Calculated properties

LDA (VASP, on a learned potential's structure, mesh ang: 45) run on (101̄3) grain-boundary interface in ruthenium finished: boundary energy = 0.848 J/m²